Simulation summary

Task: estimate the PBEsol ΔSCF on r²SCAN geometries result for Se on S's site next to interstitial H in 2H-MoS2 (P63/mmc) (2H polytype, at the measured lattice, charge +1, atom: Mo with 5 S at 2.37 to 2.40 Å and 1 Se at 2.53 Å, 2.5 Å from the defect) (remark: such values missed their lab check, which had only other elements).
Answer: EB(Mo 3d) − EB(Mo 3d, perfect crystal) 0.37 eV